We ran r²SCAN on MoRh<sub>4</sub>V<sub>3</sub> in Pmma and found that its field gradient Vzz (Mo) is -3.75 ×10²¹ V/m², its field gradient's asymmetry (Mo) is 0.21, its quadrupole coupling size (Mo) is 2.00 MHz and its highest NQR line (Mo) is 0.593 MHz. We ran r²SCAN on BiHf<sub>2</sub>InNi<sub>2</sub> in I-42d and found that its field gradient Vzz (Bi) is 7.35 ×10²¹ V/m², its field gradient's asymmetry (Bi) is 0.00, its quadrupole coupling size (Bi) is 75.0 MHz and its highest NQR line (Bi) is 12.5 MHz. When Li6V2OF11 in P1 is calculated with r²SCAN+U, the field gradient Vzz (O) is -1.08 ×10²¹ V/m², the field gradient's asymmetry (O) is 0.98, the quadrupole coupling size (O) is 0.669 MHz and the highest NQR line (O) is 0.178 MHz. When ordered Mg<sub>0.5</sub>Cd<sub>0.5</sub>Se<sub>0.5</sub>S<sub>0.5</sub> in R3m is calculated with r²SCAN+rVV10, the field gradient Vzz (Mg) is 0.36 ×10²¹ V/m², the field gradient's asymmetry (Mg) is 0.00, the quadrupole coupling size (Mg) is 1.71 MHz, the highest NQR line (Mg) is 0.513 MHz, the field gradient Vzz (Cd) is -1.32 ×10²¹ V/m² and the field gradient's asymmetry (Cd) is 0.00. We ran r²SCAN on CuIr<sub>2</sub>Te<sub>4</sub> in Fd-3m and found that its field gradient Vzz (Cu) is 0.00 ×10²¹ V/m², its field gradient Vzz (Te) is -4.07 ×10²¹ V/m² and its field gradient's asymmetry (Te) is 0.00. When chromium trioxide in C2/c is calculated with r²SCAN+rVV10, the field gradient Vzz (Cr) is -2.97 ×10²¹ V/m², the field gradient's asymmetry (Cr) is 0.31, the quadrupole coupling size (Cr) is 10.8 MHz and the highest NQR line (Cr) is 5.48 MHz. When C<sub>17</sub>H<sub>13</sub>AgClN<sub>3</sub>O<sub>4</sub>S in P-1 is calculated with r²SCAN+rVV10, the field gradient Vzz (Ag) is -20.5 ×10²¹ V/m², the field gradient's asymmetry (Ag) is 0.75, the field gradient Vzz (S) is 2.21 ×10²¹ V/m², the field gradient's asymmetry (S) is 0.70, the quadrupole coupling size (S) is 3.72 MHz and the highest NQR line (S) is 2.00 MHz. When BaSnTe<sub>3</sub> in C2/m is calculated with r²SCAN+rVV10, the field gradient Vzz (Ba) is 6.41 ×10²¹ V/m², the field gradient's asymmetry (Ba) is 0.08, the quadrupole coupling size (Ba) is 36.6 MHz, the highest NQR line (Ba) is 18.3 MHz, the field gradient Vzz (Sn) is -7.94 ×10²¹ V/m² and the field gradient's asymmetry (Sn) is 0.96. When Zr2At3Br3 in P-62m is calculated with r²SCAN+rVV10, the field gradient Vzz (Zr) is -11.8 ×10²¹ V/m², the field gradient's asymmetry (Zr) is 0.00, the quadrupole coupling size (Zr) is 50.3 MHz, the highest NQR line (Zr) is 15.1 MHz, the field gradient Vzz (At) is 39.7 ×10²¹ V/m² and the field gradient's asymmetry (At) is 0.94. We ran r²SCAN on B<sub>2</sub>Fe<sub>4</sub>Sc in Cmmm and found that its field gradient Vzz (Sc) is -2.23 ×10²¹ V/m², its field gradient's asymmetry (Sc) is 0.08, its quadrupole coupling size (Sc) is 11.9 MHz, its highest NQR line (Sc) is 2.54 MHz, its field gradient Vzz (B) is -0.58 ×10²¹ V/m² and its field gradient's asymmetry (B) is 0.23. We ran r²SCAN on As<sub>2</sub>CdO<sub>8</sub>Th in I-4m2 and found that its field gradient Vzz (Cd) is 0.63 ×10²¹ V/m², its field gradient's asymmetry (Cd) is 0.00, its field gradient Vzz (Th) is -12.5 ×10²¹ V/m², its field gradient's asymmetry (Th) is 0.00, its quadrupole coupling size (Th) is 936 MHz and its highest NQR line (Th) is 281 MHz. When Te<sub>4</sub>TiY<sub>2</sub> in C2/m is calculated with r²SCAN+rVV10, the field gradient Vzz (Y) is -2.27 ×10²¹ V/m², the field gradient's asymmetry (Y) is 0.14, the field gradient Vzz (Ti) is -4.26 ×10²¹ V/m², the field gradient's asymmetry (Ti) is 0.11, the quadrupole coupling size (Ti) is 25.4 MHz and the highest NQR line (Ti) is 5.44 MHz. We ran r²SCAN on Y4SiSeS2 in P2/m and found that its field gradient Vzz (Si) is 0.15 ×10²¹ V/m², its field gradient's asymmetry (Si) is 0.68, its field gradient Vzz (Se) is -2.63 ×10²¹ V/m² and its field gradient's asymmetry (Se) is 0.93. We ran r²SCAN on Ho<sub>5</sub>Rh<sub>3</sub> in P6<sub>3</sub>/mcm and found that its field gradient Vzz (Rh) is -7.60 ×10²¹ V/m² and its field gradient's asymmetry (Rh) is 0.10. When NbPtZr<sub>2</sub> in P4/mmm is calculated with r²SCAN, the field gradient Vzz (Zr) is 2.80 ×10²¹ V/m², the field gradient's asymmetry (Zr) is 0.90, the quadrupole coupling size (Zr) is 11.9 MHz, the highest NQR line (Zr) is 3.21 MHz, the field gradient Vzz (Nb) is -5.94 ×10²¹ V/m² and the field gradient's asymmetry (Nb) is 0.00. We ran r²SCAN on GeIrO<sub>5</sub>Sr in C2/c and found that its field gradient Vzz (Sr) is 10.4 ×10²¹ V/m², its field gradient's asymmetry (Sr) is 0.06, its quadrupole coupling size (Sr) is 77.0 MHz, its highest NQR line (Sr) is 12.8 MHz, its field gradient Vzz (Ge) is 2.22 ×10²¹ V/m² and its field gradient's asymmetry (Ge) is 0.26. When FeZnZr<sub>6</sub> in I4/mmm is calculated with r²SCAN, the field gradient Vzz (Fe) is -1.43 ×10²¹ V/m², the field gradient's asymmetry (Fe) is 0.00, the field gradient Vzz (Zn) is -1.38 ×10²¹ V/m², the field gradient's asymmetry (Zn) is 0.00, the quadrupole coupling size (Zn) is 4.06 MHz and the highest NQR line (Zn) is 1.22 MHz. When AgLi<sub>2</sub>NpO<sub>6</sub> in C2/m is calculated with r²SCAN (remark: Its Ag is formally divalent, but has no moment here. Opposed spins weren't tried, and may lie lower and have a far wider gap, so this state and its values may be false), the field gradient Vzz (Li) is 0.142 ×10²¹ V/m², the field gradient's asymmetry (Li) is 0.12, the quadrupole coupling size (Li) is 0.138 MHz, the highest NQR line (Li) is 0.069 MHz, the field gradient Vzz (Ag) is 3.50 ×10²¹ V/m² and the field gradient's asymmetry (Ag) is 0.95. We ran r²SCAN+rVV10 on C<sub>17</sub>H<sub>13</sub>F<sub>4</sub>NOS in P-1 and found that its field gradient Vzz (O) is -13.6 ×10²¹ V/m², its field gradient's asymmetry (O) is 0.40, its quadrupole coupling size (O) is 8.42 MHz, its highest NQR line (O) is 2.45 MHz, its field gradient Vzz (N) is -9.23 ×10²¹ V/m² and its field gradient's asymmetry (N) is 0.14. We ran r²SCAN on Ca2Ni2In in C2/c and found that its field gradient Vzz (Ca) is 2.38 ×10²¹ V/m², its field gradient's asymmetry (Ca) is 0.77, its quadrupole coupling size (Ca) is 2.34 MHz, its highest NQR line (Ca) is 0.471 MHz, its field gradient Vzz (Ni) is 0.73 ×10²¹ V/m² and its field gradient's asymmetry (Ni) is 0.40. We ran r²SCAN on Na2Ca3B5O8(SO4)2(OH)2Cl in C2/c and found that its field gradient Vzz (Cl) is 2.13 ×10²¹ V/m², its field gradient's asymmetry (Cl) is 0.60, its quadrupole coupling size (Cl) is 4.21 MHz and its highest NQR line (Cl) is 2.23 MHz. When Al<sub>6</sub>RhRu<sub>5</sub> in Cmmm is calculated with r²SCAN, the field gradient Vzz (Rh) is 1.49 ×10²¹ V/m² and the field gradient's asymmetry (Rh) is 0.43. We ran r²SCAN on Mg<sub>9</sub>Pd<sub>4</sub>Y<sub>11</sub> in Cmmm and found that its field gradient Vzz (Pd) is 10.3 ×10²¹ V/m², its field gradient's asymmetry (Pd) is 0.49, its quadrupole coupling size (Pd) is 164 MHz and its highest NQR line (Pd) is 47.1 MHz. We ran r²SCAN+U on F<sub>6</sub>InLi<sub>2</sub>V in P1 and found that its field gradient Vzz (In) is 3.13 ×10²¹ V/m², its field gradient's asymmetry (In) is 0.48, its quadrupole coupling size (In) is 58.5 MHz, its highest NQR line (In) is 9.56 MHz, its field gradient Vzz (V) is -9.52 ×10²¹ V/m² and its field gradient's asymmetry (V) is 0.04. We ran r²SCAN on F<sub>6</sub>NaRbSi in P312 and found that its field gradient Vzz (Rb) is -3.67 ×10²¹ V/m², its field gradient's asymmetry (Rb) is 0.00, its quadrupole coupling size (Rb) is 11.9 MHz, its highest NQR line (Rb) is 5.93 MHz, its field gradient Vzz (Na) is 1.16 ×10²¹ V/m² and its field gradient's asymmetry (Na) is 0.00. When Pd<sub>4</sub>Si<sub>2</sub>Sr<sub>3</sub> in C2/m is calculated with r²SCAN, the field gradient Vzz (Si) is 2.75 ×10²¹ V/m² and the field gradient's asymmetry (Si) is 0.00. When Bi<sub>2</sub>NbTi<sub>5</sub> in P-4m2 is calculated with r²SCAN, the field gradient Vzz (Nb) is 0.84 ×10²¹ V/m², the field gradient's asymmetry (Nb) is 0.00, the quadrupole coupling size (Nb) is 6.48 MHz, the highest NQR line (Nb) is 1.08 MHz, the field gradient Vzz (Bi) is 2.23 ×10²¹ V/m² and the field gradient's asymmetry (Bi) is 0.11. We ran r²SCAN on B<sub>2</sub>NiW<sub>2</sub> in Immm and found that its field gradient Vzz (W) is 5.43 ×10²¹ V/m², its field gradient's asymmetry (W) is 0.88, its field gradient Vzz (Ni) is 3.20 ×10²¹ V/m², its field gradient's asymmetry (Ni) is 0.75, its quadrupole coupling size (Ni) is 12.5 MHz and its highest NQR line (Ni) is 6.84 MHz. We ran r²SCAN on Ag<sub>4</sub>Ba<sub>2</sub>MgSn<sub>3</sub> in P-4m2 and found that its field gradient Vzz (Ba) is 3.37 ×10²¹ V/m², its field gradient's asymmetry (Ba) is 0.60, its quadrupole coupling size (Ba) is 19.2 MHz, its highest NQR line (Ba) is 10.2 MHz, its field gradient Vzz (Mg) is 1.26 ×10²¹ V/m² and its field gradient's asymmetry (Mg) is 0.00. We ran r²SCAN on LiTlCaF6 in P42nm and found that its field gradient Vzz (Ca) is 2.38 ×10²¹ V/m², its field gradient's asymmetry (Ca) is 0.24, its quadrupole coupling size (Ca) is 2.35 MHz and its highest NQR line (Ca) is 0.500 MHz. We ran r²SCAN on BaCaF<sub>6</sub>Zn in Imma and found that its field gradient Vzz (Ba) is -14.6 ×10²¹ V/m², its field gradient's asymmetry (Ba) is 0.33, its quadrupole coupling size (Ba) is 83.4 MHz, its highest NQR line (Ba) is 42.4 MHz, its field gradient Vzz (Ca) is -1.89 ×10²¹ V/m² and its field gradient's asymmetry (Ca) is 0.30. We ran r²SCAN on AlW<sub>2</sub> in P-3m1 and found that its field gradient Vzz (W) is -3.27 ×10²¹ V/m², its field gradient's asymmetry (W) is 0.00, its field gradient Vzz (Al) is 1.44 ×10²¹ V/m², its field gradient's asymmetry (Al) is 0.00, its quadrupole coupling size (Al) is 5.12 MHz and its highest NQR line (Al) is 1.54 MHz.